Computed values

| crystal | space group | theory | energy of formation [eV/atom] | experimental value |
|---|---|---|---|---|
| Pt3O4 | Pm-3n | DFT (r2SCAN) | -0.57 | Pt3O4 (phase not stated): formation enthalpy = -39 kcal/mol, or -0.242 eV/atom (298 K) |
| V5SiSb2 | I4/mcm | DFT (r2SCAN) | -0.31 | - |
| Sr2InSbO6 | P21/c | DFT-PBE | -2.13 | - |
| LiCaBi | No. 194 | DFT (r2SCAN) | -0.94 | - |
| rubidium hexaiodostannate | No. 225 | HSEsol | -0.96 | - |
| lead(II) oxide | No. 129 | DFT (r2SCAN) | -1.25 | formation enthalpy = -219 kJ/mol (α, tetragonal) |
| LaPt$_2$ | No. 141 | DFT (r2SCAN) | -1.08 | - |
| Ba2GaTaO6 | R-3m | DFT (r2SCAN) | -2.96 | - |
| Pd3CuZn2 | P4/mmm | DFT (r2SCAN) | -0.47 | - |
| N$_3$S$_4$Br | No. 11 | r²SCAN+D4 | 0.40 | - |
| Ba$_2$ZnF$_6$ | No. 139 | DFT (r2SCAN) | -3.66 | - |
| Li$_2$YGa | No. 51 | DFT-PBE | -0.20 | - |
| Li$_6$MgSn$_2$ | No. 164 | DFT (r2SCAN) | -0.38 | - |
| Sr$_2$Mn$_3$As$_2$O$_2$ | No. 139 | DFT (r2SCAN) | -1.67 | - |
| Ce$_5$Fe$_2$B$_6$ | No. 166 | DFT-PBE | -0.45 | - |
| Ra2CdH6 | Fm-3m | DFT (r2SCAN) | -0.33 | - |